Q: What does rev-vdW-DF2 give for dissociation of adsorbed SiH3 into adsorbed SiH2 and an adsorbed H atom on Ni-terminated δ-Ni2Si(100) (axes b < a < c) (remark: this method missed its lab check)?
A: The E_a from the adsorbed reactant is 0.37 eV.

Task: estimate the rev-vdW-DF2 result for Ni(iPr-amd)2 adsorbed on Si-terminated NiSi2(111) (iPr-amd: N,N'-diisopropylacetamidinate).
Answer: smallest bond length between Ni of the adsorbate and Si of the surface 2.22 Å, d_min(Ni_ads-Ni_surf) 2.50 Å, smallest bond length between N of the adsorbate and Si of the surface 1.81 Å, longest C–C bond in the adsorbed species 1.54 Å, longest C-N bond length in the adsorbate 1.49 Å and d_Ni–N of the adsorbed species 2.02 Å

Task: estimate the RPBE//ωB97M-V result for the gas-phase reaction Co(tmeda)Cl2 → Co(CH3N(CH2)CH2CH2N(CH3)CH3)Cl + HCl (tmeda: tetramethylethylenediamine) (remark: the same calculation in ωB97M-V missed its lab check on main-group barriers; the saddle lies below the separated products; a bond opens before this saddle, over an unknown barrier).
Answer: Eyring activation enthalpy at 298 K (single step) 188.8 kJ/mol

Task: estimate the PBEsol ΔSCF on r²SCAN+rVV10 geometries result for a Hf atom (in C11H25HfN3; bonded to 3 N and 5 C, and to O of the surface) of reacted HfCp(NMe2)3 (turned into C11H25HfN3 (with H2 from the slab, on O)) on hydroxylated α-quartz SiO2(0001) (9.7 geminal OH/nm²) (coverage 0.70 per nm²) (remark: not checked against measurements; other products may be lower; less sure for a transition metal in a compound).
Answer: Hf 4f7/2 XPS chemical shift relative to hafnium bonded to 3 N and 5 C in gaseous cyclopentadienyl tris(dimethylamino)hafnium 1.73 eV